With r²SCAN+rVV10, we obtain for the (010) surface of InAsSe3 (Cmc21) (ending in Se over Se and As) an outward displacement of the outermost Se atoms relative to the slab centre of -0.01 Å. Calculations on a Sn antisite on the Zr site (Sn_{Zr}) in SnZrS3 (Pnma) with r²SCAN+rVV10 with HSE06 band edges yield an ε(1-/0) − E_v of 1.24 eV, an E_c − ε(1-/0) of 0.29 eV, an ε(2-/1-) − E_v of 1.32 eV and an E_c − ε(2-/1-) of 0.21 eV.